When ordered PtGe$_{0.5}$Si$_{0.5}$ (#225) is calculated with LDA, the calculated E$_g$ is 0.00 eV.

We ran r2SCAN on CsHgInI$_6$ (#149) and found that its calculated E$_g$ is 2.08 eV.